Q: What does RPBE//rev-vdW-DF2 give for the decomposition of surface-bound CH3CNHCH3 to surface-bound CH3CNHCH2 and hydrogen adatom on Ru(0001) (remark: not checked against measurements)?
A: The surface reaction energy ΔE, each adsorbate in its own cell is 0.17 eV.